{"formula": "tungsten(IV) sulfide", "case": "sheet, +0.75% biaxial strain in its plane", "xc": "PBE", "calculated direct band gap [eV]": 1.734}
{"formula": "BaTeSe", "sg": "Fmmm", "case": "-0.5% biaxial strain in the (010) plane", "xc": "vdW-DF", "calculated direct band gap [eV]": 1.133}
{"formula": "rocksalt silver monochloride", "sg": "No. 225", "experiment": "smallest direct gap = 5.15 eV (single crystal, direct transition at zone centre)", "xc": "vdW-DF-C09", "calculated direct band gap [eV]": 3.249}
{"formula": "CdBrI", "case": "sheet, +0.8% biaxial strain in its plane", "xc": "PBE0@PBE", "calculated direct band gap [eV]": 4.334}
{"formula": "ZnMgSi₂O₆", "sg": "No. 146", "xc": "HSE06", "calculated direct band gap [eV]": 7.075}
{"formula": "ordered Sn₀.₁₂₅Si₀.₈₇₅", "sg": "No. 215", "xc": "GW (G₀W₀@PBE)", "calculated direct band gap [eV]": 0.635}
{"formula": "ordered Hf₀.₂₅Zr₀.₇₅O₂", "sg": "No. 115", "xc": "HSE06@PBE", "calculated direct band gap [eV]": 6.141}
{"formula": "Ti₂ZrBa₃O₉", "sg": "No. 123", "case": "+0.5% biaxial strain in the (001) plane", "xc": "PBE", "calculated direct band gap [eV]": 1.964}
{"formula": "ordered Ge₀.₂₅Si₀.₇₅", "sg": "No. 8", "case": "-1% biaxial strain in the (001) plane", "xc": "HSE06@PBE", "calculated direct band gap [eV]": 1.199}
{"formula": "RuLiN", "sg": "No. 186", "case": "+2.4% biaxial strain in the (0001) plane", "xc": "PBEsol", "calculated direct band gap [eV]": 0.994}
{"formula": "Be₄TeO₇", "sg": "No. 216", "case": "at 6 GPa", "xc": "LDA", "calculated direct band gap [eV]": 1.202}
{"formula": "IrTaS₄", "sg": "No. 31", "case": "+0.8% biaxial strain in the (001) plane", "xc": "HSE06@PBE", "remark": "doubtful: the step to a band edge, which was taken from another method's bands, may not hold here", "calculated direct band gap [eV]": 1.161}